Calculations on holes in alpha-quartz silicon(IV) oxide with PBEsol on HSE06 bands + SOC (remark: At their thermal speed the carriers would travel less than 0.5 nm between collisions, so transport in bands, which the calculation assumes, doesn't hold) yield a ħω_max of 155 meV.